Simulation summary

## VFeRh<sub>4</sub>Zn<sub>2</sub> [P4/mmm, tetragonal]
r2SCAN + SOC results
μ<sub>orb</sub> of V (spins ∥ c): 0.019 μ_B
μ<sub>orb</sub> of Fe (spins ∥ c): 0.059 μ_B
μ<sub>orb</sub> of Rh (spins ∥ c): 0.016 μ_B
vanadium orbital moment m<sub>orb</sub> for S ∥ a: 0.018 μ_B
iron orbital moment m<sub>orb</sub> for S ∥ a: 0.061 μ_B
rhodium orbital moment m<sub>orb</sub> for S ∥ a: 0.017 μ_B

## Ba<sub>2</sub>Pt<sub>3</sub>SbO<sub>12</sub> [R-3m, rhombohedral]
r2SCAN meta-GGA results
magnetic Curie temperature: 132 K
magnon stiffness constant D: 175 meV Å²
exchange stiffness parameter: 0.83 pJ/m

## La5Ir2O12 [C2/m]
r2SCAN meta-GGA results
theoretical E<sub>g</sub>^SOC: 0.36 eV

## xenotime YPO<sub>4</sub>, Ni at the Y position (Ni<sub>Y</sub>), growth conditions most conducive to defect formation
r2SCAN with HSE06 band edges results
E<sub>form</sub> (E<sub>F</sub> at midgap): 0.21 eV

## Mn4Co3Ru [Pmmm]
r2SCAN + SOC results
MAE per unit volume: 0.044 MJ/m³
magneto-crystalline anisotropy energy E<sub>MCA</sub>: 0.0037 meV per magnetic atom

## Y<sub>3</sub>Rh<sub>2</sub>AuZn<sub>3</sub> [P-62m, hexagonal]
r2SCAN meta-GGA results
main component V<sub>zz</sub> of the EFG tensor at Au: 13.0 ×10²¹ V/m²
EFG asymmetry parameter η at the Au site: 0.00

## Y<sub>3</sub>MgIr<sub>2</sub>PdZn<sub>2</sub> [Amm2, orthorhombic]
r2SCAN meta-GGA results
main component V<sub>zz</sub> of the EFG tensor at Ir: 20.1 ×10²¹ V/m²
EFG asymmetry parameter η at the Ir site: 0.42

## tetragonal PdO [P42/mmc]
HSE06 + SOC results
equilibrium electron-hole pair density of the undoped crystal at 600 K: 2.9e+16 cm⁻³
equilibrium electron-hole pair density of the undoped crystal at 900 K: 9e+17 cm⁻³

## Sc<sub>2</sub>VAuN [P4/mmm, tetragonal]
r2SCAN + SOC results
MAE per unit volume: 0.16 MJ/m³
magneto-crystalline anisotropy energy E<sub>MCA</sub>: 0.079 meV per magnetic atom

## BaP8 [P-1], holes
r2SCAN + SOC results
remark: The undoped crystal's own electrons and holes change the coefficient by 10 μV/K or more up to 10¹⁸ per cm³ at 900 K, and the second set's often at heavier doping and lower temperature too. Those values hang on the gap, and on giving electrons and holes the same relaxation time. r2SCAN usually makes a gap too narrow. HSE06 gives these bands a gap of 1.44 eV
thermopower S with 1e+21 carriers/cm³ at 600 K: 69 μV/K

## MgPd<sub>2</sub>Au<sub>8</sub> [Immm, orthorhombic]
r2SCAN meta-GGA results
EFG asymmetry parameter η at the Pd site: 0.05

## Sr<sub>2</sub>Hf<sub>3</sub>O<sub>8</sub> [C2/m, monoclinic], Fe at the Hf position (Fe<sub>Hf</sub>), 4h site at (0, 0.26, 0.5)
r2SCAN with HSE06 band edges results
(2+/1+) charge transition level above the VBM: 0.42 eV
(2+/1+) charge transition level below the CBM: 5.53 eV
(1+/0) charge transition level above the VBM: 1.84 eV
donor ionization energy (1+/0): 4.11 eV
acceptor ionization energy (0/1-): 2.02 eV
(0/1-) charge transition level below the CBM: 3.93 eV

## Cu<sub>2</sub>ZnGeTe<sub>2</sub>S<sub>2</sub> [Fmm2, orthorhombic]
r2SCAN meta-GGA results
√⟨u²⟩ per Cartesian component for Cu at 298 K: 0.126 Å
√⟨u²⟩ per Cartesian component for Zn at 298 K: 0.119 Å
√⟨u²⟩ per Cartesian component for Ge at 298 K: 0.093 Å
√⟨u²⟩ per Cartesian component for Te at 298 K: 0.098 Å
√⟨u²⟩ per Cartesian component for S at 298 K: 0.098 Å

## LiHgI3 [Cmc21]
r2SCAN+rVV10 results
magnitude of e²qQ/h at the Hg site: 166 MHz
maximum mercury nuclear quadrupole resonance (NQR) frequency: 83.2 MHz

## LaTeCl [P4/nmm, tetragonal]
r2SCAN + SOC results
remark: The undoped crystal's own electrons and holes change the coefficient by 10 μV/K or more up to 10¹⁹ per cm³ at 900 K, and the second set's often at heavier doping and lower temperature too. Those values hang on the gap, and on giving electrons and holes the same relaxation time. r2SCAN usually makes a gap too narrow. HSE06 gives these bands a gap of 0.89 eV
undoped Seebeck coefficient α at 300 K (scattering rate ∝ DOS): -744 μV/K

## MgCu2 [Fd-3m]
r2SCAN+D4 results
C<sub>33</sub>: 152 GPa
C<sub>44</sub>: 50.3 GPa
C<sub>66</sub>: 50.3 GPa
expt.: C44 42.3 GPa